Computed values

Within HSE06 (partly with r²SCAN force constants) + T-matrix, W on In's site in ZnInGaO4 (space group R3m) (ordered model, charge +3) (remark: not checked against measurements; the defect's scattering is probably a little low; a charged defect's resonance can depend on the cell's size; the change in the bonds probably reaches beyond the atoms calculated; the real, disordered material conducts heat much less well) is found to have a ν$_{res}$, lowest resonant scattering frequency of phonons, sharp or broad, from phase shifts of 1.5 THz.
boundary diffusion of Ge along the commensurate (coincidence) Cu(111)/3C-SiC(111) interface, Si termination (surface cell ratio 13:9, misorientation 13.9°, ε1 = -1.4% and ε2 = -1.4% in SiC) was studied in RPBE (remark: the same calculation in r2SCAN missed its lab check; an idealized interface), where its solute segregation energy from the preferred site in bulk copper (negative for binding) equals -0.39 eV.
HCOOH* → HCOO* + H* on acac-precovered Rh(211) (1.7 acac/nm²) (1.78 nm² cell, acac: acetylacetonate) was studied in RPBE//rev-vdW-DF2 (remark: the clean surface's cell may differ in width), where its change in transition-state energy from the clean surface, with both energies relative to the gas equals -0.08 eV.
Within r²SCAN+rVV10, a cluster of 4 iron atoms on an octahedrally coordinated (1T) PtSe$_2$ monolayer (lowest-energy structure lying parallel to the surface) (remark: the flat form isn't level) is found to have a shortest Fe-Fe bond length in the cluster of 2.25 Å, a min. distance to a surface selenium atom of 2.45 Å, a Bader charge transfer from the cluster to the support (positive when the cluster loses electrons) of 1.51 e, a Hirshfeld-partitioned net spin moment on the supported cluster of 12.7 Bohr magnetons and an energy to detach the cluster from the support with its shape held frozen (positive if bound) of 4.54 eV.
Within rev-vdW-DF2, an interstitial F atom beneath the RuAl(100) surface with Al termination (F coverage 9.8 atoms/nm² (7 per cell), most weakly bound atom at its most stable site 2.15–4.3 Å below the surface, the rest staying adsorbed) is found to have a max. host atom displacement (combined effect of all F in the cell) of 0.91 Å and a lattice distortion energy of the host per cell, induced by all F atoms together of 4.20 eV.
C on the O site paired with Ca on the Ga site in β-Ga$_2$O$_3$ (ground-state configuration in each charge state) was studied in DD-r²SCAN (remark: the pair may not be bound; not checked against measurements), where its charge-state -2 relaxation volume, Fermi level pinned to the valence band edge equals 21.9 Å³ and its relaxation volume at charge -2, Fermi level at the bottom of the conduction band equals 7.5 Å³.
the reaction Mo((CH3)3CN)2Cl2* → Mo((CH3)3CN)2Cl* + Cl* on Mo(110) precovered with 2.3 (CH3)3CN per nm² (simulation cell of 1.75 nm² in the surface plane) was studied in rev-vdW-DF2 (remark: this method missed its lab check on clean surfaces' barriers; the saddle has no imaginary mode on a rigid slab), where its transition-state level on the energy profile, with the gas-phase reactant as zero equals -3.27 eV.
The band of the torsion of OH bonded to Si (mixed with the motion of the slab's own bonds; the highest in wavenumber of 3 such; one mode per cell) at the reacting site after the step Si-O-H* + HfCl4 → Si-O-HfCl3* + HCl (earlier: SiCl4 binds at O-H and loses Cl as HCl, then H2O replaces the grafted group's Cl with OH, releasing HCl (three times)) on OH-terminated α-cristobalite SiO$_2$(101) with 4.9 single Si-OH groups per nm² (lateral cell size 1.6 nm²) was studied in PBEsol (remark: not checked against measurements; the product may have lower forms; less sure, as it couples to atoms that were held; rough, from few k-points), where its in-plane IR intensity per cell (x + y) equals 19 km/mol.
An O atom (bonded to 3 Ga; 3.02 Å from the defect) at an O vacancy (charge +2; the missing O was bonded to 1 In and 2 Ga; nearest metals Ga at 2.1 Å, Ga at 2.3 Å, In at 3.2 Å, In at 3.4 Å and Ga at 3.5 Å) in a-In–Ga–Zn–O with cation ratio In:Ga:Zn = 1:2:1 was studied in HSE06 on r²SCAN geometries (remark: such values missed their lab check; a learned potential made the glass; the structure isn't a minimum in HSE06; includes a lasting rearrangement of the glass), where its electric quadrupole coupling constant C_Q of the O-17 nucleus equals 5.13 MHz.
Mn on the Li site in ferroelectric LiNbO$_3$ (space group R3c) was studied in r2SCAN (remark: this charge state isn't settled), where its shortest Mn–O separation, defect charge +6 equals 1.68 Å, its Mn off-site displacement, q = +6 equals 0.06 Å, its shortest Mn–O separation, defect charge +5 equals 1.73 Å, its Mn off-site displacement, q = +5 equals 0.11 Å, its shortest Mn–O separation, defect charge +4 equals 1.81 Å and its Mn off-site displacement, q = +4 equals 0.14 Å.
Within HSE06 on r²SCAN geometries, a Ga atom (bonded to 5 O at 1.88 to 2.22 Å) in amorphous In-Ga-Zn oxide (In:Ga:Zn = 4:1:1) (defect-free, quenched sample 5) (remark: such values missed their lab check; a learned potential made the glass) is found to have a C_Q(⁷¹Ga) of -11.3 MHz.
AbC AcB-stacked ZrSSe on ZrSe$_2$, with ZrSSe ordered S-Zr-Se from the bottom (stacking listed bottom to top, anions in uppercase, layers strained to a common in-plane lattice constant) was studied in r²SCAN+rVV10 (remark: not checked against measurements), where its absolute Γ-point VBM position (referenced to the vacuum above) equals -5.976 eV, its contribution of layer 1 from the bottom to the valence band maximum equals 99 %, its contribution of layer 2 from the bottom to the valence band maximum equals 1 %, its CBM energy at the M point referenced to the top-surface vacuum level equals -5.244 eV, its CBM weight on layer 1 from the bottom equals 91 % and its CBM weight on layer 2 from the bottom equals 9 %.